Computed values

According to DFT (PBEsol), Ag substituting for Rh at the Σ3 (112)[11̄0] symmetric tilt grain boundary in RhAl with the CsCl structure (solute coverage of one atom per 0.87 nm²) (remark: not checked against measurements) has a segregation energy from a substitutional site in bulk RhAl (negative if bound) (most stable site) of -0.93 eV.